Calculated properties

CaO6SrTi2(101) surface (Cmcm, orthorhombic) / DFT (r2SCAN) / E_vac − E_VBM 6.59 eV
Ca3N3Si(3-2-12) surface (R-3, rhombohedral) / DFT (r2SCAN) / E_vac − E_VBM 2.61 eV
O8Pb2Ti3(100) surface (C2/m, monoclinic) / DFT (r2SCAN) / E_vac − E_VBM 5.11 eV
B6As (boron subarsenide) (R-3m, rhombohedral), (10-11) surface / DFT (r2SCAN) / E_vac − E_VBM 5.91 eV
β-hafnium tetrafluoride(31-1) surface / DFT (r2SCAN) / E_vac − E_VBM 10.37 eV
Cd2P2O7 (cadmium pyrophosphate) (P-1, triclinic), (011) surface / r²SCAN+rVV10 / E_vac − E_VBM 7.58 eV
beta-bismuth niobate(001) surface / DFT (r2SCAN) / E_vac − E_VBM 7.06 eV
Cs2LiNbTe4(001) surface (Fddd, orthorhombic) / r²SCAN+rVV10 / E_vac − E_VBM 4.38 eV